Simulation summary

Within r2SCAN meta-GGA, Sn substituting for Ti in corundum-type Ti2O3 (R-3c) (1 in 16) is found to have a ΔE_sub of 5.85 eV.
Within DFT (PBEsol), an aluminum atom occupying a germanium lattice site (10-fold site) in LaGe5 (#71) (site fraction 1/20) is found to have a ΔE_sub of 0.01 eV.
Within r2SCAN meta-GGA, a silver atom occupying a gold lattice site (site 2 of 2) in Au3O4 (#14) (site fraction 1/12) is found to have a ΔE_sub of -0.74 eV.
Mn substituting for Cu in Cu2CdGeTe4 (I-42m) (1 in 8) was studied in DFT (PBEsol), where its ΔE_sub equals 0.64 eV.